LDA predicts that KLiB2O4 (I-4) (remark: doubtful: it includes the strain energy of another functional's geometry) has an energy of mixing from KBO2 and LiBO2 in the I-42d structure of 161.3 meV/atom.